Calculated properties

Formula; Case; Functional; Remark; EA [eV]
ordered WSe₁.₅S₀.₅; two-dimensional structure; DFT (LDA); doubtful; 3.66
ordered PtS₀.₂₅Se₁.₇₅; two-dimensional structure; DFT-PBE; doubtful; 4.29